Formula & Space group & Case & Method & Result \\
\hline
PbSnTe$_2$ & #123 & hole-type charge carriers & HSE06 + SOC & absolute Seebeck coefficient S(T = 600 K) at doping level N = 1e+18 cm⁻³ 13 μV/K; absolute Seebeck coefficient S(T = 600 K) at doping level N = 1e+19 cm⁻³ 74 μV/K; absolute Seebeck coefficient S(T = 600 K) at doping level N = 1e+20 cm⁻³ 116 μV/K; absolute Seebeck coefficient S(T = 600 K) at doping level N = 1e+21 cm⁻³ 75 μV/K \\
NaTlO2 & R-3m & holes & HSE06 + SOC & absolute Seebeck coefficient S(T = 300 K) at doping level N = 1e+18 cm⁻³ 669 μV/K; absolute Seebeck coefficient S(T = 300 K) at doping level N = 1e+19 cm⁻³ 474 μV/K; absolute Seebeck coefficient S(T = 300 K) at doping level N = 1e+20 cm⁻³ 296 μV/K; absolute Seebeck coefficient S(T = 300 K) at doping level N = 1e+21 cm⁻³ 178 μV/K \\